Computed values

r2SCAN+rVV10 predicts that the reaction O-H* + Ru(cymene)(chd) → O-Ru(cymene)(chd·H)* (Ru(cymene)(chd) = (1,3-cyclohexadiene)(p-cymene)ruthenium) on non-crystalline TiO2 with 4.1 surface OH groups per square nanometer (1.46 nm² cell) (remark: one patch of a glass that a learned potential made) has a length of the new H-C bond in the product of 1.09 angstrom and a length of the new Ru-O bond in the product of 2.04 angstrom.
detailed balance with unit sticking on r2SCAN+rVV10//rev-vdW-DF2 predicts that MoOCl3/t-MoSi2(112) (Si-terminated) (remark: the same calculation in rev-vdW-DF2 missed its lab check on binding energies; some starts fell apart, so it may be short-lived) has a desorption rate constant at 200 °C, log10(k/s⁻¹) of -15.8, a desorption rate constant at 300 °C, log10(k/s⁻¹) of -9.7 and a desorption rate constant at 400 °C, log10(k/s⁻¹) of -5.5.
PBEsol on r2SCAN geometries predicts that Al on Ta's site in amorphous Ir45Ta55 (mean over sites) (remark: the same calculation in r2SCAN missed its lab check; a learned potential made the glass; only 2 sites gave a value; sites were chosen for an easy hop of the host's atom) has a Q − Q_self for the vacancy hop, with Ta as the self-diffusing atom (barrier difference less binding) of -0.03 eV.
CCSD(T)//ωB97X-D3(BJ) gives dissociative electron capture by gaseous PbOCl2 to give PbCl2 + O⁻ (remark: not checked against measurements) a thermochemical threshold Eth(0 K) of -0.40 eV.
RPBE//r2SCAN+rVV10 predicts that the reaction As2(g) → As2* (adsorption of a growth species) on clean (2×2)-reconstructed GaAs(111)B surface (1.66 nm² cell) (remark: not checked against measurements; a bond of the slab itself opens) has a reaction energy for adsorption (negative if exothermic) of -0.16 eV.
transition-state theory on r2SCAN+rVV10 predicts that the reaction [CH3O3S]* + MoO2Cl2 → Cl* + [CH3O3S]MoO2Cl at a full inhibitor layer of methanesulfonic acid (bound by MeSO3H + NH2* → CH3SO3* + NH3; 3.4 per nm²), less one molecule per cell, on amorphous Si3N4 film surface with NH2 and NH site densities of 4.3 and 4.3 nm⁻², respectively (1.16 nm² cell, gas at 10 Pa) (remark: not checked against measurements; its edge-sharing tetrahedra may be unusually reactive; one patch of a glass that a learned potential made; the slab has a lower form; with estimated vibrations) has a log₁₀ of the net reaction rate per surface site (s⁻¹) at 250 °C, side reactions ignored of -14.3, a log₁₀ of the net reaction rate per surface site (s⁻¹) at 400 °C, side reactions ignored of -11.3 and a log₁₀ of the net reaction rate per surface site (s⁻¹) at 550 °C, side reactions ignored of -9.4.
ωB97X-D3(BJ) predicts that the gas-phase reaction Al(CH3CH(CH3)O)(CH3)2 + SiH3OSiOSiH3 → Al(Si(CH3)(OSiH3)2)(CH3CH(CH3)O)(CH3) (second reactant: a molecular model of a twofold Si, which is a silylene; surface modeled: silica) has a R_Al–C (reacting bond in reactant 1) of 1.95 angstrom, a Mayer bond index for the Al-C bond that reacts in the first reactant of 1.08 and a Hirshfeld charge of Al in the first reactant of 0.61 e.
RPBE//rev-vdW-DF2 gives IrCl adsorbed on Ir(111) precovered with 16.5 Si per nm² (1.03 nm² cell) (remark: the same calculation in rev-vdW-DF2 missed its lab check on clean surfaces; the surface itself rearranges; the layer rearranges into a lower form than its reference; an adsorbed state may be short-lived; the layer is metastable) a formation energy w.r.t. Ir(s) + HCl(g) + H2(g) of -1.71 eV and a change in adsorbate binding energy from the clean surface (positive = weakened, negative = strengthened) of -1.81 eV.